Calculated properties

[r2SCAN] aluminum arsenide [F-43m], tensile loading in the [221] direction, uniaxial stress state: elastic modulus E in the small-strain limit = 129 GPa
[r2SCAN] ScN [Fm-3m], in tension along [110], other stresses relaxed: elastic modulus E in the small-strain limit = 407 GPa
[r2SCAN] Pd2Si [P-62m], Fe2P-type structure, in tension along [10-10], other stresses relaxed: elastic modulus E in the small-strain limit = 101 GPa
[r2SCAN] Pt [Fm-3m], in tension along [100], other stresses relaxed (remark: a lower, probably false magnetic state was set aside): elastic modulus E in the small-strain limit = 122 GPa
[r2SCAN] copper dialuminide [I4/mcm], C16 phase, under uniaxial tensile stress along [100]: elastic modulus E in the small-strain limit = 161 GPa
[r2SCAN] AuSn [P63/mmc], NiAs-type phase, stretched in the [0001] direction under uniaxial stress conditions: elastic modulus E in the small-strain limit = 112 GPa